DFT results

rev-vdW-DF2 gives the reaction Al(CH3CH(CH2)CH3)2(acac)* → Al(CH3CH(CH2)CH3)(acac)* + CH3CH(CH2)CH3* on Al-terminated RuAl(100) (acac: acetylacetonate) (remark: this method puts whole depositions too far uphill) a ΔE of reaction with adsorbates at infinite separation of -0.13 eV. rev-vdW-DF2 gives the dissociation of adsorbed CH$_3$C into adsorbed CH$_2$C and H on the Si/Ti-terminated Ti$_5$Si$_3$(0001) surface (remark: not checked against measurements; the program warned about an electronic state) a ΔE of reaction with adsorbates at infinite separation of -0.75 eV.